DFT results

The (110) surface of MgZnO2 in P4/mmm (8.5 Å film) was studied in DFT-PBEsol, where its IP equals 4.57 eV.

ZnHfO3 in R3c was studied in DFT-PBE, where its V/N equals 11.9 Å3/atom.

Within DFT (LDA), a (11-20)-oriented MoVN2 surface in No. 187 (d_slab = 5.6 Å) is found to have a work function φ of 4.75 eV.

Y4SbAsS3 in No. 187 was studied in optB88-vdW, where its V/N equals 26.3 Å3/atom.

Within DFT-PBEsol, Al3InS6 in R3 is found to have a longitudinal sound velocity v_l (polycrystalline) of 6.653 km/s, a polycrystalline transverse sound velocity of 3.593 km/s and a θ_D^el of 454.0 K.

SnCdLa2O6 in No. 14 was studied in DFT-PBEsol, where its calculated band-gap energy equals 1.27 eV.

Within HSE03, a (11-20)-oriented RbAsF6 surface in No. 148 (d_slab = 3.9 Å) is found to have a calculated band-gap energy of 7.45 eV.

Within DFT-PBEsol, a (0 1 0)-oriented ZrP2 surface in No. 62 (d_slab = 5.2 Å) is found to have an E_surf of 1.46 J/m².

Germanium on the silicon site (Ge_Si) (next to 3 Co, 1 Ni and 1 Si) in NiCoHfSi2 in No. 12 (1 in every 12 substituted) was studied in optB86b-vdW (remark: doubtful: it includes the strain energy of another functional's geometry), where its substitution energy equals 0.76 eV.

Within DFT-PBEsol, a (1 0 0)-oriented rutile VO2 surface (d_slab = 11.5 Å) is found to have a mean density of states in a window of roughly ±0.2 eV centred on E_F of 0.454 states/eV per atom, an electron spin polarization in an energy window around E_F of 95.39 % and a largest local spin magnetic moment μ_spin of 1.256 μB.

Within DFT-PBEsol, a neutral aluminum vacancy (V_Al) (next to 2 Ag and 4 Al) in Al6AgAuHf4 in No. 12 (cell size N_atoms = 36) is found to have an average outward displacement of the defect's nearest neighbors of -0.129 angstrom and a maximum change in position of a host atom of 0.168 angstrom.

Within DFT-PBEsol, Al3Ga2InP6 in No. 8 (remark: doubtful) is found to have an electron effective mass of 0.34 m_e.